According to r2SCAN+rVV10, the reaction Si-H* + Si2H6 → Si-SiH3* + SiH4 on Si(110) at 1 ML H coverage (one H on every top-layer Si) (1.25 nm² supercell) has a H–Si separation at the saddle point for the bond that forms of 1.92 Å, a Si-Si separation at the saddle point (bond formed in the reaction) of 2.53 Å, a d_TS(Si–H) of the bond cleaved in the reaction of 1.88 Å, a Si-Si separation in the transition state, bond broken in the reaction of 2.45 Å, a lower bound on the imaginary frequency along the reaction coordinate at the transition state of 804 1/cm and a ΔE_ZPE of the transition state with respect to the isolated reactants of -0.02 eV.
At the r2SCAN with HSE06 band edges level, vanadium (V, which isn't a vacancy) on Zr's site in Pb2ZrTiO6 (R3m) (remark: less sure for a partly filled d or f shell; the host's gap is unsure; this method missed its lab check) shows a donor level (+/0) above E_v of 2.14 eV, a donor level (+/0) below E_c of 1.74 eV, an acceptor level (0/−) above E_v of 2.48 eV, an acceptor level (0/−) below E_c of 1.40 eV, a double acceptor level (−/2−) above E_v of 2.90 eV and a double acceptor level (−/2−) below E_c of 0.98 eV.
At the HSE06 on r2SCAN geometries level, an O atom (bonded to 1 In, 1 Ga and 1 Zn; 3.91 Å from the defect) at an O vacancy holding one H (charge +1; as H on metal; the missing O was bonded to 2 In, 1 Ga and 1 Zn; nearest metals Zn at 2.1 Å, Ga at 2.2 Å, In at 2.6 Å, In at 2.7 Å and Ga at 3.3 Å) in amorphous InGaZnO4 with a low mass density of 4.75 g cm⁻³ (remark: such values missed their lab check; a learned potential made the glass) shows a ¹⁷O QCC (C_Q) of 4.95 MHz.
According to B2GP-PLYP-D3(BJ)//ωB97X-D3(BJ), the gas-phase dissociative electron attachment e⁻ + Ti(OiPr) → Ti + OiPr⁻ (remark: not checked against measurements; a ground state's spin is unsure) has a 0 K thermochemical threshold energy of 2.16 eV.
At the ωB97X-D3(BJ) level, gaseous WHF4⁻ (triplet, anion of: tetrafluorohydridotungsten) shows a d(W–H) of 1.682 Å, a distance between the central W atom and a coordinating F atom of 1.945 Å, a smallest ∠(F–W–F) of 89 degrees, a maximum F–W–F valence angle of 168 degrees, a smallest fluorine–tungsten–hydrogen angle of 96 degrees and a widest angle at tungsten between W–F and W–H bonds of 97 degrees.
At the CCSD(T)//PBE0-D3(BJ) level, the gas-phase reaction GaH2(NHtBu) → GaH2(NH2) + Me2C=CH2 (remark: not checked against measurements) shows a ΔrH(298 K) of 63.0 kJ mol⁻¹.
At the HSE06 (partly with r2SCAN force constants) + T-matrix level, a W substitutional on B in zinc-blende BP (F-43m) (net charge -1 e) (remark: not checked against measurements; from a small supercell, whose images affect the defect strongly) shows a phonon-scattering resonance frequency f_res of 3.2 THz.
According to scalar-relativistic Hartree-Fock, the Nb–Ba pair (neutral atoms, isolated) (lowest-energy electronic solution found, vs. two non-interacting atoms) (remark: not checked against measurements) has an interaction energy at a separation of 1.4 Å of 60.75 eV, an interaction energy at a separation of 1.5 Å of 41.47 eV, an interaction energy at a separation of 1.6 Å of 28.44 eV, an interaction energy at a separation of 1.8 Å of 13.37 eV, an interaction energy at a separation of 2 Å of 6.323 eV and an interaction energy at a separation of 2.2 Å of 2.945 eV.
At the PBEsol level, the close-packed B-type step (triangular microfacet) on the (111) surface of Al3Sc (L12 structure, unreconstructed, one layer high, from the vicinal (332) surface with terraces 13.3 Å wide, lowest-energy edge termination in PBEsol at midway chemical potentials, whose least coordinated atom is Al with 7 neighbours, with 0.33 fewer Sc atoms per period than the crystal and its terraces would have, for the Al atom with 11 neighbours within 3.46 Å) shows a z − z_bulk (z along the outward normal of the vicinal surface) of 0.19 Å and a mean signed deviation of bond lengths from their bulk values of 0.4 %.
At the r²SCAN level, low-density a-SiO2 with one extra Mg atom (E_F − E_VBM = E_g/2) (remark: not checked against measurements; the glass is a bond-switching model) shows a ground-state charge state of 2 e.
At the HSE06 level, C on N's site next to C on Si's site in β-Si3N4 (P63/m) (charge +2, spin 1/2, on the N site with 3 Si at a mean 1.73 Å, about Cs symmetry, nucleus: Si with 4 N at 1.71 to 1.80 Å, 4.1 Å from the atom with the most spin, mean of 2 alike) shows an atomic spin population (Voronoi partitioning) of 0.005 electrons, a l = 0 projected spin population in the atom's PAW sphere of 0.001 electrons, a local p-channel spin population (PAW-sphere projection) of 0.003 electrons and a d-projected spin magnetization within the atom's PAW sphere of 0.001 electrons.
At the r2SCAN + Landauer transport level, Ru at the Σ11 (113)[1-10] symmetric tilt grain boundary in fcc Ir (substituting for Ir, 8.16 solute atoms per nm²) (remark: this method missed its lab check on pure metals' clean boundaries; the solute hardly binds there; the solute's site lies off the boundary plane; may not be converged) shows an increase in resistance-area product over the clean boundary of 0.048 fΩ m², a RA product of 0.332 fΩ m², an average probability of electron reflection of 40.3 % and a conductance per area from the Landauer formula of 1.215 ×10¹⁵ S/m².
According to RPBE//rev-vdW-DF2, an adlayer of atomic Si on Ru/Si-terminated CsCl-type RuSi(110) (surface cell area 0.97 nm²) (remark: not checked against measurements) has an average formation energy per adsorbate at a coverage of 1.0 nm⁻², relative to gas-phase SiH4 and H2 of 0.26 eV, an average formation energy per adsorbate at a coverage of 10.3 nm⁻², relative to gas-phase SiH4 and H2 of -0.08 eV, an average formation energy per adsorbate at a coverage of 12.3 nm⁻², relative to gas-phase SiH4 and H2 of -0.08 eV and an average formation energy per adsorbate at a coverage of 14.4 nm⁻², relative to gas-phase SiH4 and H2 of -0.02 eV.
At the rev-vdW-DF2 level, the reaction CH3CH2CH2CH2* → CH3CH2CH2CH* + H* on Pt(111) shows a d_TS(C-H), breaking bond of 1.51 Å, an imaginary frequency of the transition state (magnitude, rigid slab) of 712 1/cm, a net adsorbate charge at the transition state from Bader analysis of 0.10 e and a zero-point energy contribution to the forward activation barrier of -0.12 eV.
According to rev-vdW-DF2, an ordered monolayer of the phosphonic acid C12H27O3P (R-PO(OH)2 → RPO3* + H2, R = dodecyl) on bare Mo(110) (4.09 molecules per nm², 2 per cell) (remark: this kind of calculation missed its lab check) has a monolayer thickness d between the uppermost atoms of the uncoated substrate and of the molecules, neglecting H of 14.1 Å.
According to DD-RSH-CAM, interstitial Ti in 3R-MoS2 (R3m) (remark: a lower state may be missing; a less sure level; may be too deep; less sure for a partly filled d or f shell; a charge may not be stable; this method missed its lab check) has a double donor level (2+/+) above E_v of 0.98 eV, a double donor level (2+/+) below E_c of 0.41 eV, a donor level (+/0) above E_v of 1.15 eV and a donor level (+/0) below E_c of 0.23 eV.
At the r²SCAN level, the Mo-H pair (Mo on Al's site and interstitial H) in Al (Fm-3m) (108-site supercell, 1.77 Å apart, sharing 3 host neighbours, H beside 3 Al) shows a minimum H-Al distance of 1.83 Å.
According to r2SCAN with HSE06 band edges, a Cr substitutional on Sr in cubic perovskite SrTiO3 (remark: this method missed its lab check on levels) has a zero-phonon line (ZPL) for electron capture at q = +3 of 1.93 eV and a relaxation energy E_rel (electron capture, initial charge +3) of 1.86 eV.
At the ωB97X-D3(BJ) level, gaseous Si(OEt)4⁺ (doublet, cation of: tetraethoxysilane (TEOS)) shows a Hirshfeld atomic charge of Si of 0.59 e, a least positive Hirshfeld charge on one ethoxo ligand of -0.02 e, a most positive Hirshfeld charge on one ethoxo ligand of 0.45 e, a Hirshfeld N_α − N_β for the Si atom of 0.01, a lowest Hirshfeld spin population on one ethoxo ligand of 0.00 and a highest Hirshfeld spin population on one ethoxo ligand of 0.90.
At the PBEsol on rescaled r2SCAN geometries level, an additional O atom in a-Ta50Si20N30 (averaged over supercells, no ZPE correction) (remark: not checked against measurements; the glass itself settled at a site, which makes this unsure; a learned potential made the glass) shows a dissolution energy per atom from gaseous triplet O2 at the most stable site of -3.32 eV.
At the rev-vdW-DF2 level, the sublimation Ti2(C6H15NSi)2(NMe2)4(s) → Ti2(C6H15NSi)2(NMe2)4(g) (C6H15NSi has SMILES CC(C)(C)[Si](C)(C)[N-2]) (molecular solid, P21/c, 2 f.u. per primitive cell) (remark: this method missed its lab check on differences between like compounds; probably too high, as the crystal has no thermal expansion or disorder) shows a S_gas − S_solid at 298 K and 1 bar of 272 J/(mol K).
According to r²SCAN, monoclinic HfO2 (P21/c) missing 1.56% of its O atoms, with the resulting vacancies uncompensated (coherent with the polar phase's (001) plane at -2% biaxial strain, in its own energetically preferred orientation, Hf32O63 simulation cell) (remark: not checked against measurements) has a relative energy (polar Pca2_1 film = 0) of -46.8 meV per formula unit.
At the PBEsol level, the Rh_2 cluster on α-cristobalite SiO2(101) with 4.9 Si-CH3 groups per nm² (lowest total energy among the structures sampled, no cluster-surface reaction) (remark: the same calculation in r2SCAN+rVV10 missed its lab check; rests on an intact structure that is metastable against reacting with the surface) shows an energy per atom above the bulk-metal reference of 3.94 eV and a per-atom atomization energy of the supported cluster, to free atoms and the bare surface of 2.74 eV.
According to r2SCAN+rVV10//rev-vdW-DF2, the reaction Al(CH3CH(CH2)CH3)2Cl* → Al(CH3CH(CH2)CH3)2* + Cl* on Al-terminated γ-TiAl(110) (remark: the same calculation in rev-vdW-DF2 missed its lab check; the slab's lower magnetic state isn't used) has an activation barrier relative to the adsorbed reactant of 0.23 eV and an E_TS − E(gas-phase reactant) of -1.44 eV.
At the HISS level, a H interstitial next to a vacancy on the Ga sublattice in GaN (μ_tot(q = 0) = 2 μB, μ_tot(q = -1) = 1 μB) (remark: the spin is unsure; such values missed their lab check) shows a reorganization energy in charge state 0, from the optimized geometry of charge state -1 of 0.71 eV, a HR factor, q = 0, starting at the q = -1 geometry of 17, a 1D effective phonon energy ħΩ, charge 0, 0/-1 CCD of 37 meV, a reorganization energy in charge state -1, from the optimized geometry of charge state 0 of 0.75 eV, a HR factor, q = -1, starting at the q = 0 geometry of 17 and a 1D effective phonon energy ħΩ, charge -1, 0/-1 CCD of 39 meV.
At the HSE06 level, a Si vacancy near the interface of SiO2 on 4H-SiC(11-20) (6.8 Å inside the 4H-SiC as measured from interface 2, site with 4 bonds to C) (remark: one site in one model; this method missed its lab check) shows a fixed-geometry -1 → -2 level above the valence-band edge of 4H-SiC of 2.80 eV, an ionic relaxation energy in charge state -2 after a vertical transition from charge state -1 of 0.37 eV, a fixed-geometry -2 → -1 level above the valence-band edge of 4H-SiC of 2.09 eV, an ionic relaxation energy in charge state -1 after a vertical transition from charge state -2 of 0.34 eV and a mass-weighted atomic displacement on charge capture or emission, ΔQ (-1/-2) of 0.8 amu^½ Å.
At the HSE06 on r2SCAN+rVV10 geometries level, the 180° domain wall on the (110) plane in tetragonal PbTiO3 (out-of-plane-polarized, biaxial in-plane strain ε_∥ = -2%) (remark: not checked against measurements; may not be converged with the cell's length) shows a domain-wall migration barrier per unit area of 374.5 mJ/m².
According to r2SCAN+rVV10, a wurtzite AlN(0001) thin-film capacitor with its top and bottom Mo(110) electrodes shorted together (10 cation planes thick, bcc Mo strained to fit the film, abrupt single-domain model, planes counted from the interface that the polarization points away from) (remark: not checked against measurements) has a mean net Bader charge on the cations of cation layer 1 of 2.38 e, a mean net Bader charge on the cations of cation layer 2 of 2.40 e, a mean net Bader charge on the cations of cation layer 3 of 2.40 e, a mean net Bader charge on the cations of cation layer 4 of 2.40 e, a mean net Bader charge on the cations of cation layer 5 of 2.40 e and a mean net Bader charge on the cations of cation layer 6 of 2.40 e.
At the LDA level, Sc-doped layered hexagonal GaN (8.33% of cation sites, layers held flat) (wz (0001) in-plane lattice, ε_∥ = -3%, 1 SQS, Ga44Sc4N48) (remark: not checked against measurements) shows an a-axis length of 3.085 Å and a c-axis lattice constant of 5.786 Å.
At the PBE0-D3(BJ)//ωB97X-D3(BJ) level, the gas-phase dissociative ionization e⁻ + InMe(OEt) → In(OEt) + CH3⁺ + 2 e⁻ (remark: not checked against measurements) shows a 0 K thermochemical threshold energy of 10.67 eV.
According to DD-PBE0 on r2SCAN geometries, Tl interstitial in hydrogenated amorphous silicon nitride (a-SiN:H, 20 at.% H) (q = 0, average of the lowest-energy sites of the cells) (remark: not checked against measurements; the glass is a bond-switching model; the guest binds to a flaw of the glass in some cells) has a solution energy relative to a free thallium atom of 0.01 eV.
At the r2SCAN+rVV10 level, a C atom (in C5H5Mg; bonded to H, 2 C and Mg; one of 5 alike) of reacted MgCp2 (split into C5H5Mg (on Ni) and C5H5 (on Ni and Si)) on pristine (010) facet of Pnma NiSi (smallest lattice constant b) (coverage = 0.89/nm2) (remark: the thin slab distorts; the surface is metastable, as it has a lower form; other products may be lower) shows an interatomic distance between bonded C and H atoms of 1.08 Å, a r(C-C) of 1.42 Å, an interatomic distance between bonded C and Mg atoms of 2.33 Å and a vertical offset Δz from the highest non-H atom of the pre-adsorption surface of 4.1 Å.